Computed values

IrRh$_5$Ti$_2$ in Amm2, orthorhombic by r2SCAN -> V/N 14.1 Å³/atom
BaRb$_2$P$_2$O$_7$ in R32, rhombohedral by r2SCAN -> electron effective mass in the ab plane 0.54 m_0, electron mass parallel to the c-axis 0.52 m_0